Computed values

When an AgCd/a-ZrO2 stack is calculated with r2SCAN with HSE06 band edges (remark: a learned potential made the glass; doubtful), the p-type barrier height is 3.96 eV.
When Fm-3m SrCl2(111) on I41/amd Mg2NF(100) is calculated with r2SCAN+rVV10, the work of interfacial separation is 0.282 J m-2, the shortest interatomic distance across the interface is 2.65 angstrom and the interface dipole potential is 0.441 eV.
We ran r2SCAN+rVV10 on Fm-3m SrO(100) on F-43m InSb(110) and found that its work of interfacial separation is 0.416 J m-2, its shortest interatomic distance across the interface is 2.18 angstrom and its interface dipole potential is -2.02 eV.
We ran r2SCAN+rVV10 with HSE06 band edges on AlOCl/PdSe2 bilayer (remark: this method failed a lab check: barrier for holes) and found that its hole barrier from PdSe2 into AlOCl is 2.95 eV.
We ran r2SCAN+rVV10 with HSE06 band edges on P-3m1 HfS2(0001) on Cmc21 K2S3(110) and found that its hole barrier from HfS2 into K2S3 is -0.981 eV and its electron barrier from K2S3 into HfS2 is -1.50 eV.
When RbPrSe2(10-14)/CuBS2(101), lattice match 2 is calculated with r2SCAN+rVV10 with HSE06 band edges (remark: 4f levels left out), the hole barrier from RbPrSe2 into CuBS2 is -0.641 eV and the electron barrier from CuBS2 into RbPrSe2 is -0.863 eV.
When Cu3Au(111) deposited on CoPt(101) is calculated with r2SCAN+rVV10, the work of interfacial separation is 3.65 J m-2, the shortest interatomic distance across the interface is 2.60 angstrom and the contact potential difference (CPD) is -0.156 eV.
We ran r2SCAN+rVV10 on Cu3Ge(100) deposited on YFeO3(110) (remark: this method failed a lab check: work of separation) and found that its work of interfacial separation is 1.04 J m-2.
When BaCO3(001) deposited on HfS2(0001) is calculated with r2SCAN+rVV10, the work of interfacial separation is 0.256 J m-2, the shortest interatomic distance across the interface is 3.06 angstrom and the interface dipole potential is -0.824 eV.
We ran r2SCAN+rVV10 on Cr(110) on CaMoO4(001) (scheelite structure) and found that its metal–substrate distance is 1.42 angstrom.
We ran r2SCAN+rVV10 on Cu3Sn(100) deposited on ZrSi(001) and found that its work of interfacial separation is 2.59 J m-2, its shortest interatomic distance across the interface is 2.32 angstrom and its contact potential difference (CPD) is 1.07 eV.
We ran r2SCAN+rVV10 on Ti2AlC(0001) deposited on YTaO4(010) and found that its shortest interatomic distance across the interface is 2.02 angstrom and its interface dipole potential is 0.743 eV.
When SnSe2/ZrNI bilayer is calculated with r2SCAN+rVV10 with HSE06 band edges (remark: this method failed a lab check: barrier for holes), the hole barrier from ZrNI into SnSe2 is 1.12 eV.
We ran r2SCAN+rVV10 on TlAlF4(001) deposited on Bi4Ge3O12(100) and found that its work of interfacial separation is 0.193 J m-2, its shortest interatomic distance across the interface is 2.85 angstrom and its interface dipole potential is -0.200 eV.
We ran r2SCAN+rVV10 on Au(111) deposited on Rb2Te(111) and found that its shortest interatomic distance across the interface is 2.93 angstrom and its interface dipole potential is 3.24 eV.
When Ag(110) deposited on HoAuSn(110), lattice match 2 is calculated with r2SCAN+rVV10, the shortest interatomic distance across the interface is 2.69 angstrom and the interface dipole potential is 0.185 eV.
When the Ti5Ge3/GaAs(001) contact is calculated with DFT (r2SCAN), the interfacial energy γ is 0.367 J m-2.
We ran r2SCAN+rVV10 with HSE06 band edges on Cmcm Zr3AlN(021) on P-1 Mg2V2O7(001) (remark: this method failed a lab check: a barrier's change between two metals on one substrate) and found that its n-type barrier height is 0.360 eV and its p-type barrier height is 3.86 eV.
We ran r2SCAN+rVV10 on Fm-3m Pd(100) on Pmn21 Cu2HgSiSe4(010) (remark: this method failed a lab check: work of separation) and found that its work of interfacial separation is 1.63 J m-2.
We ran DFT (r2SCAN) on the (20-1) surface of alpha-Ga4GeO8 (space group C2/m) and found that its γ_surf is 0.90 J m-2.
We ran DFT (r2SCAN) on Y4Al6O15 (space group No. 15) and found that its E_f is -3.42 eV atom⁻¹.
We ran r2SCAN+rVV10 on InGaP2(112) [zincblende (110)] deposited on AlP(110) and found that its work of interfacial separation is 2.10 J m-2, its shortest interatomic distance across the interface is 2.35 angstrom and its interface dipole potential is -0.0664 eV.
When a film of Ru(0001) on TiO2-terminated BaTiO3(001) is calculated with r2SCAN+rVV10 with HSE06 band edges, the n-type barrier height is 0.204 eV.
When Fm-3m YSb(100) on P-62m NaO(10-10) is calculated with r2SCAN+rVV10 (remark: this method failed a lab check: work of separation), the work of interfacial separation is 1.30 J m-2.